- HfFeNiSi₂(100) slab [I-4m2], 5.5 Å film: DFT (PBEsol) E_vac − EF 4.68 eV
- Sc₂ZrIn(100) slab [I-4m2], 6.5 Å film: DFT-LDA E_vac − EF 3.14 eV